Calculated properties

Antimony substituting for silicon in quartz (SiO₂) (P3₂21) (charge 0, spin 1/2, about C1 symmetry, nucleus: Sb with 4 O at 1.90 to 1.99 Å, part of the defect and with the most spin) was studied in HSE (remark: the isotropic part lacks core polarization), where its isotropic HFCC a_iso of antimony-121 equals 9805 MHz and its b(¹²¹Sb) (hyperfine convention A∥ = a + 2b) equals 141 MHz. Within r2SCAN on HSE06 geometries, Sb on Si's site next to interstitial C in diamond cubic Si (Fd-3m) (charge 0, spin 1/2, about Cs symmetry, nucleus: Sb with 4 Si at 2.57 to 2.67 Å, part of the defect, 3.29 Å from the atom with the most spin) (remark: the isotropic part lacks core polarization; in a test radical the isotropic part was over 25% off the all-electron value) is found to have an isotropic HFCC a_iso of antimony-121 of 539 MHz and a b(¹²¹Sb) (hyperfine convention A∥ = a + 2b) of -31.3 MHz. Within DD-PBE0 on HSE06 geometries, antimony substituting for silicon in beta-Si₃N₄ (charge 0, spin 1/2, about Cs symmetry, nucleus: Sb with 4 N at 1.99 to 2.03 Å, part of the defect and with the most spin) (remark: this charge is never the stable one; the isotropic part lacks core polarization) is found to have an isotropic HFCC a_iso of antimony-121 of 9929 MHz and a b(¹²¹Sb) (hyperfine convention A∥ = a + 2b) of 133 MHz. Within DD-PBE0 on HSE06 geometries, antimony substituting for nitrogen in GaN (charge +2, spin 1, about C1 symmetry, nucleus: Sb with 4 Ga at 2.44 to 2.55 Å, part of the defect and with the most spin) (remark: the ground state is unsure; the isotropic part lacks core polarization) is found to have an isotropic HFCC a_iso of antimony-121 of -87.4 MHz and a b(¹²¹Sb) (hyperfine convention A∥ = a + 2b) of -206 MHz. Within r2SCAN on HSE06 geometries, antimony substituting for zinc in ZnO (charge +2, spin 1/2, about C3v symmetry, nucleus: Sb with 4 O at 1.99 Å, part of the defect and with the most spin) (remark: this charge is never the stable one; the isotropic part lacks core polarization; in a test radical the isotropic part was over 25% off the all-electron value) is found to have an isotropic HFCC a_iso of antimony-121 of 10046 MHz and a b(¹²¹Sb) (hyperfine convention A∥ = a + 2b) of 5.49 MHz. Antimony substituting for zirconium in monoclinic ZrO₂ (P2₁/c) (charge 0, spin 1/2, about C1 symmetry, nucleus: Sb with 6 O at 2.01 to 2.30 Å, part of the defect and with the most spin) was studied in r2SCAN on HSE06 geometries (remark: this charge is never the stable one; the isotropic part lacks core polarization; in a test radical the isotropic part was over 25% off the all-electron value), where its isotropic HFCC a_iso of antimony-121 equals 16011 MHz and its b(¹²¹Sb) (hyperfine convention A∥ = a + 2b) equals 74.2 MHz.